Calculated properties

Within HISS, O-vacancy defect near the interface of an amorphous Al2O3 film on amorphous In3GaZn2O8 (2.1 Å into the amorphous Al2O3 from interface 2, total charge +2, reaction: H in the O vacancy + H on a nearby anion → the vacancy + H2) (remark: one path at one site in one model; not checked against measurements) is found to have a reverse barrier of 0.91 eV.
Within HSE06 on r2SCAN geometries, an extra Zn atom in phosphosilicate glass with one P to eight Si (for q = 0, averaged over cells with only the lowest-energy site of each counted) (remark: not checked against measurements; the glass is a bond-switching model) is found to have a solution energy (against a free Zn atom) of -0.03 eV.
the Os vacancy on CsCl-structured OsAl(111) with Al termination (unreconstructed, termination with the lowest surface energy) was studied in PBEsol (remark: not checked against measurements; may depend on the cell's size; this ideal face wouldn't be stable in equilibrium), where its effective formation energy (against the bulk, stoichiometric crystal at 300 °C) equals -0.71 eV.
Within rev-vdW-DF2, the reaction Cu(acac)2* → Cu(acac)* + acac* on Al-terminated θ-CuAl2(001) precovered with 1.6 CH3CH(CH2)CH3 per nm² (1.83 nm² cell, acac: acetylacetonate) (remark: this method missed its lab check on clean surfaces' barriers; a bond is so stretched that an adsorbate may be little more than its pieces; the layer rearranges into a lower form than its reference; a pose with a barely broken bond is lower; an adsorbed state may be short-lived; it may split as it lands; the surface itself rearranges; counts from the reactant's rearranged layer; no saddle, as the path falls straight to the products; the top lies below the separated reactants or products) is found to have an energy of the proposed path's top above the adsorbed reactant of -0.01 eV.
Ti_{i} in 4H-SiC [#186] (net spin moment: 3 μB for charge +1, 2 μB for charge 0) was studied in DD-r2SCAN (remark: the spin is unsure; such barriers missed their lab check, and real ones can be far lower), where its Marcus capture barrier (electron capture at charge +1) equals 0.04 eV.
magnesium-doped Hf0.5Zr0.5O2 in the polar Pca2_1 phase, Mg on 6.25% of cation sites with compensating V_O on 3.12% of O sites (stress-free, Hf15Zr15Mg2O62 SQS supercell, one configuration) was studied in PBEsol (remark: not checked against measurements), where its mean optical permittivity equals 5.16.
gaseous Ru(allyl)Cl(CO)2 (name: (allyl)dicarbonylchlororuthenium) was studied in B2GP-PLYP-D3(BJ)//ωB97X-D3(BJ) (remark: not checked against measurements), where its vertical ionization energy equals 9.00 eV, its adiabatic ionization energy equals 8.38 eV, its vertical electron affinity equals 1.58 eV, its adiabatic electron affinity equals 2.03 eV and its anion vertical detachment energy equals 2.44 eV.
Within HSE06-D3(BJ)//r2SCAN+rVV10, the reaction SnH4(g) → SnH3* + H* (dissociative adsorption; SnH3 goes to the Ge atom and H to the Si atom) at the two atoms of one dimer (bare Si and bare Ge) on otherwise H-covered Si(001)-2×1 (2.36 nm² cell) (remark: not checked against measurements) is found to have an adsorption energy before reaction (negative if bound) of -0.81 eV and a reaction energy (from the separated reactants to the product) of -2.62 eV.